First-principles data

When hexagonal ZrO [P-62m] is calculated with HSE12s, the calculated bandgap is 0.00 eV.